DFT results

| formula | space group | method | result |
|---|---|---|---|
| orthorhombic magnesium superoxide (Mg(O₂)₂) | Pna2₁ | r²SCAN+rVV10 | theoretical least direct gap 1.05 eV |
| MgNi2MnO4 | P2 | r²SCAN+U | volume 9.6 Å³ per atom |